Computed values

r²SCAN run on Sn at the [1-210](10-11) STGB in hcp Ru (tilt axis [1-210], boundary plane (10-11)), substituting for Ru 1.9 Å from the boundary plane, one solute atom per 0.66 nm² (remark: this method missed its lab check) finished: segregation energy from a substitutional site in bulk Ru (negative if bound) = -0.11 eV